Simulation summary

Task: estimate the r²SCAN result for Cu at the (11-23)[1-100] symmetric tilt boundary in hexagonal close-packed Ru (substituting for Ru, 1.21 solute atoms per nm²).
Answer: smallest distance between an copper atom and any ruthenium atom 2.63 Å, Bader charge of the Cu solute 0.10 e and segregation-induced normal expansion of the grain boundary, relative to the undecorated boundary -0.01 Å